Formula; Space group; Case; Functional; Result
monoclinic Ti-Ni-Cu compound Ti2NiCu; P21/m; ε_[001] = +1.5%, uniaxial; DFT (LDA); "distance from copper to the furthest atom in its first coordination sphere 2.644 angstrom; average strain perpendicular to the loading direction -0.482 %"
monoclinic Rh-Ni-Cu compound Rh2NiCu; Cm; ε_[100] = +1.5%, uniaxial; DFT (LDA); "distance from copper to the furthest atom in its first coordination sphere 2.631 angstrom; average strain perpendicular to the loading direction -0.578 %"
orthorhombic Li-Ni-Cu-Sn compound LiNi3Cu3Sn; Amm2; (100) in-plane biaxial strain of -1.6%; DFT (r2SCAN); "distance from copper to the furthest atom in its first coordination sphere 2.676 angstrom; lattice strain Δd/d_0 of the (100) planes 1.081 %"
orthorhombic Ag-Cu-Ni-Sn compound AgCu3Ni2Sn2; Amm2; under 4 GPa; DFT-PBE; "distance from copper to the furthest atom in its first coordination sphere 2.906 angstrom; change in cell volume -3.101 %"
orthorhombic ordered Cu3Sn0.5Ge0.5; Pmm2; ε_[001] = +3%, uniaxial; DFT-PBE; "distance from copper to the furthest atom in its first coordination sphere 2.986 angstrom; average strain perpendicular to the loading direction -1.097 %"
monoclinic ordered CuInSe1.5S0.5; C2; ε_[010] = +0.8%, uniaxial; DFT-PBE; distance from copper to the furthest atom in its first coordination sphere 2.462 angstrom
orthorhombic Ag-Cu-Sn compound Ag5CuSn2; Pmm2; ε_[100] = -3%, uniaxial; DFT (r2SCAN); "distance from copper to the furthest atom in its first coordination sphere 3.046 angstrom; average strain perpendicular to the loading direction 1.298 %"
orthorhombic Ti-Cu-Al compound TiCuAl2; Imm2; ε_[010] = +3%, uniaxial; DFT-PBE; distance from copper to the furthest atom in its first coordination sphere 2.980 angstrom
příbramite (copper antimony diselenide); Pnma; (010) in-plane biaxial strain of -2%; DFT-PBE; "distance from copper to the furthest atom in its first coordination sphere 2.433 angstrom; lattice strain Δd/d_0 of the (010) planes 1.459 %"
PdAu4Cu3Sn4; C2/m; -1.2% uniaxial strain along [001]; DFT (r2SCAN); "distance from copper to the furthest atom in its first coordination sphere 2.925 angstrom; average strain perpendicular to the loading direction 0.386 %"
orthorhombic Ni-Au-Cu-Sn compound Ni6AuCu2Sn3; Immm; -; DFT-PBEsol; distance from copper to the furthest atom in its first coordination sphere 2.859 angstrom
mohite (dicopper tin trisulfide); -; (001) in-plane biaxial strain of -1%; DFT-PBEsol; "distance from copper to the furthest atom in its first coordination sphere 2.288 angstrom; lattice strain Δd/d_0 of the (001) planes 0.837 %"